First-principles data

Task: estimate the LC-ωPBE-D3(BJ)/SMD//B3LYP-D4 with no outer waters result for the aqueous conversion of [Hf(C6H4O2)(OH)2(H2O)2] (distorted octahedral, singlet, ligand bound by 2 phenolic O) to [Hf(C6H5O2)(OH)3(H2O)2] (octahedral, singlet, ligand bound by 1 phenolic O, protonated at phenolic O) (balanced by liquid water; ligand, in any protonation state: catecholate) (remark: not checked against measurements).
Answer: ΔG⦵ at 25 °C 15.7 kJ/mol

Q: What does ωB97M-V/SMD//B3LYP-D4 with no outer waters give for the aqueous conversion of [Sn(C2H3N3)(H2O)3]²⁺ (distorted seesaw, singlet, ligand bound by 1 ring N, protonated at ring N) to [Sn(C2H3N3)(H2O)4]²⁺ (square pyramidal, singlet, ligand bound by 1 ring N, protonated at ring N) (balanced by liquid water; ligand, in any protonation state: 1,2,4-triazole) (remark: not checked against measurements)?
A: The ΔG⦵ at 25 °C is 7.5 kJ/mol.